Computed values

compound & space group & functional & remark & result \\
\hline
monoclinic KSbO$_{2}$ & C2/c, #15 & PBEsol & - & elastic Debye temperature 244.7 K \\
Au2InSnBiSb & P-4m2 & HSE06 & - & volume 26.1 Å³ per atom \\
triclinic Cd$_{8}$S$_{2}$Te$_{3}$Se$_{3}$ & P1, #1 & HSE06 & - & volume 30.3 Å³ per atom \\
monoclinic TaNb$_{3}$Au & Cm, #8 & PBEsol & - & longitudinal speed of sound in a polycrystal 4.691 km/s; transverse speed of sound in a polycrystal 2.219 km/s; elastic Debye temperature 286.5 K \\
TaNb2Au3 & P4/mmm & PBEsol & - & density of states within about 0.2 eV of the Fermi level 0.801 states/eV per atom; shear modulus (Hill average) 75.99 GPa; Young's modulus (Hill average) 203.1 GPa; elastic constant C11 294.0 GPa; elastic constant C12 130.2 GPa; elastic constant C13 183.0 GPa \\
orthorhombic CuGe$_{2}$P$_{3}$ & Imm2, #44 & LDA & - & density of states within about 0.2 eV of the Fermi level 0.073 states/eV per atom \\
orthorhombic Sn$_{3}$Si & Pmma, #51 & PBEsol & without LO-TO splitting & highest zone-center phonon 318 cm⁻¹ \\
trigonal CaScCu$_{2}$Al$_{2}$ & P$\bar{3}$m1, #164 & HSE06 & without LO-TO splitting & highest zone-center phonon 318 cm⁻¹ \\